DFT results

Q: What does r2SCAN+rVV10//rev-vdW-DF2 give for Mo(C6H6) adsorbed on Mo(110) precovered with 10.7 O per nm² (1.12 nm² cell) (remark: the same calculation in rev-vdW-DF2 missed its lab check on clean surfaces; the layer has a lower arrangement that the search missed)?
A: The formation energy relative to Mo(s), CH4(g) and H2(g) is 6.37 eV.

Q: What does optB88-vdW//rev-vdW-DF2 give for AlH(Me-amd) adsorbed on Rh(111) (Me-amd: N,N'-dimethylacetamidinate) (remark: the same calculation in rev-vdW-DF2 missed its lab check)?
A: The formation energy referenced to solid Al and gas-phase CH4, NH3 and H2 is 0.60 eV.